{"compound": "gas-phase ion-pair formation e⁻ + LaH(NEtMe)2 → La(NEtMe)2⁺ (rearranged) + H⁻ + e⁻", "method": "PBE0-D3(BJ)//ωB97X-D3(BJ)", "remark": "not checked against measurements", "thermochemical threshold energy at 0 K [eV]": 6.68}
{"compound": "gas-phase dissociative electron attachment e⁻ + Y(OMe)3 → Y(OMe)2⁻ + OCH3", "method": "CCSD(T)//ωB97X-D3(BJ)", "remark": "not checked against measurements", "thermochemical threshold energy at 0 K [eV]": 3.86}
{"compound": "gas-phase dissociative ionization e⁻ + SbCl3(NMe3) → SbCl2(NMe3) + Cl⁺ + 2 e⁻", "method": "PBE0-D3(BJ)//ωB97X-D3(BJ)", "remark": "not checked against measurements", "thermochemical threshold energy at 0 K [eV]": 16.45}
{"compound": "the gas-phase ion-pair formation e⁻ + BMe2(NC4H8) → BMe2⁻ + NC4H8⁺ (rearranged) + e⁻", "system": "ligand: pyrrolidino", "method": "B2GP-PLYP-D3(BJ)//ωB97X-D3(BJ)", "remark": "not checked against measurements", "thermochemical threshold energy at 0 K [eV]": 10.51}